First-principles data

GGA-PBEsol predicts that monoclinic CrTi3P4 [P2/m, no. 10] (remark: not the ground state) has a net magnetic moment μ of 0.25 μ_B/atom.
r²SCAN gives rhombohedral Nb2Cr3Mo [R-3m, no. 166] a V/N of 14.6 Å3/atom.
r²SCAN-L predicts that hexagonal FeCo4Pt [P6/mmm, no. 191] (+4.5% [0001]/[11-20] shear strain) has a net magnetic moment μ of 1.68 μ_B/atom.
GGA-PBEsol gives orthorhombic NbCuAl [Imma, no. 74] a V/N of 14.3 Å3/atom.
HSE gives tetragonal LaAgAuGa2 [P4/nmm, no. 129] a heat of formation of -0.56 eV/atom.
PBEsol+DMFT predicts that Zr8Co2N [C2/m] has a largest persistent d-electron local moment in the paramagnet of 0.098 μ_B, a maximum equal-time d-shell moment of 1.441 μ_B and a quasiparticle mass enhancement of 1.056.
HSE predicts that MnNiSi [Cm] has a calculated electronic band gap of 0.00 eV.
SCAN+rVV10 gives FeRhAu [P4/nmm] an electronic density of states near the Fermi level (within about 0.2 eV) of 0.975 states/eV per atom, a spin polarization around the Fermi energy of -16.50 % and a largest local magnetic moment (spin contribution) of 3.169 μ_B.
GGA-PBEsol gives tetragonal InAlB2Sb4 [I-42m, no. 121] a B_0 of 67 GPa.
GGA-PBEsol predicts that monoclinic Nb2PdS4 [C2/m, no. 12] has a minimum optical phonon frequency ω_min at the Γ point (imaginary modes negative) of 96.80 cm-1.
BEEF-vdW predicts that IrPt12Ga3 [P4/mmm] (remark: doubtful: a missing or small moment may come from starting with too little spin, or none) has a net magnetic moment μ of 0.00 μ_B/atom.
HSE gives tetragonal CuAlOSe [P4/nmm, no. 129] (under 0.5 GPa pressure) a calculated electronic band gap of 0.00 eV.
r²SCAN predicts that monoclinic CoGe2 [C2/m, no. 12] has an a-axis length of 8.319 Å, a cell length b of 3.394 Å, a c-axis length of 7.016 Å, a mass density of 7.924 g/cm3, an average distance from each atom to its closest neighbor of 2.393 Å and a β angle of the conventional unit cell of 120.2 deg. Measurements on CoGe2 (face-centered orthorhombic) find a density of 7.5 g/cm³.
CHGNet 0.3.0 (machine-learned potential) predicts that tetragonal Ta2Ru4CoNi [P4/mmm, no. 123] (-2% uniaxial deformation along [001]) (remark: doubtful: it relaxed to a cell whose proportions differ from the given one's by over 8%) has a V/N of 14.2 Å3/atom.
HSE predicts that triclinic Li2ZnBr2I2 [P1, no. 1] has a calculated electronic band gap of 4.55 eV.
vdW-DF-C09 predicts that FePd2Ni [P2/m] (at 4 GPa) has a calculated electronic band gap of 0.00 eV.
PET-OMat-S (machine-learned potential) gives tetragonal IrCu4Al5 [P4/mmm, no. 123] (remark: doubtful: it relaxed to a cell whose proportions differ from the given one's by over 8%) a minimum optical phonon frequency ω_min at the Γ point (imaginary modes negative) of 64.53 cm-1.
HSE predicts that NaCuI6 [P-1] has a calculated electronic band gap of 0.87 eV.
DFT-LDA predicts that hexagonal Hg3S2Se [P63mc, no. 186] (+3% equibiaxial strain in (0001), other strain components zero) has an E_strain of 19.94 meV/atom and a mean biaxial stress (tension positive) of 3.866 GPa.
HSE12 gives orthorhombic Mg2Cd3S3Se2 [Imm2, no. 44] a calculated smallest valence-to-conduction band gap at the same k-point of 2.685 eV.
GGA-PBEsol predicts that AgCu2Ru5 [Cm] has a V/N of 13.3 Å3/atom.
DFT-LDA gives rhombohedral Mg3ZnSTe3 [R3m, no. 160] (remark: doubtful: it includes the strain energy of another functional's geometry) a heat of formation of -0.84 eV/atom.
PBE0+SOC gives rhombohedral Li2SiWO6 [R3, no. 146] a V/N of 9.7 Å3/atom.
r²SCAN predicts that Ca3YNP2 [Immm] (+1.5% uniaxial strain along [001]) has a V/N of 22.5 Å3/atom.
r²SCAN predicts that orthorhombic PbHg3S2Se2 [Pmm2, no. 25] (ordered Aem2 structure) has an E − E(Fmm2 ordering) of -2.645 meV/atom.
B1WC gives monoclinic FePSe [P21/c, no. 14] (-1.5% uniaxial deformation along [001]) a calculated electronic band gap of 1.29 eV.
optB88-vdW gives ZrFeSb [P63mc] a net magnetic moment μ of 0.31 μ_B/atom.
PET-OMat-S (machine-learned potential) gives Ga5NPAs3 [P1] (Cm order with 37% unlike pairs) an energy per atom referenced to the Cm-ordered phase with 42% unlike pairs of 6.065 meV/atom.
AM05 predicts that body-centered cubic Mo (+2.4% [001] uniaxial strain, lateral dimensions fixed) (remark: doubtful) has an E_strain of 13.03 meV/atom.
r²SCAN predicts that orthorhombic Ga2SeTe2 [Imm2, no. 44] (+2.25% [100] uniaxial strain, lateral dimensions fixed) has an average electron effective mass of 0.16 mₑ.
PET-OMat-S (machine-learned potential) predicts that rhombohedral Ga4NAs2Bi [R3m, no. 160] has a VRH shear modulus G of 17.23 GPa, a Young's modulus E in the Hill approximation of 46.75 GPa, a c11 of 73.08 GPa, a c12 of 47.92 GPa, a c13 of 36.23 GPa and a c33 of 105.3 GPa.
SCAN gives PbHfSe3 [Amm2] an average electron effective mass of 0.58 mₑ.